When Cu substituting for Co at the coincidence interface of Si-terminated CoSi2(111) with N-terminated WC-type TaN(0001) (substituting for Co 1.5 Å from the interface plane, one solute atom per 0.86 nm², matched at 7:12 surface cells, rotated by 10.9°, TaN strained by -2.2% and -2.2%) is calculated with r²SCAN (remark: not checked against measurements; an idealized interface, with no sites tried inside the TaN; a lower structure may exist; the clean interface may be only metastable), the segregation energy from a substitutional site in bulk CoSi2 (negative if bound) is -0.15 eV. We ran r²SCAN on substitutional B on Si sites at the Σ11 (113)[1-10] symmetric tilt grain boundary of fluorite-type CoSi2 (solute swapped for a Si atom 2.4 Å from the plane of the boundary, one per 0.94 nm² of boundary area) (remark: not checked against measurements) and found that its segregation energy from a substitutional site in bulk CoSi2 (negative if bound) is -0.32 eV.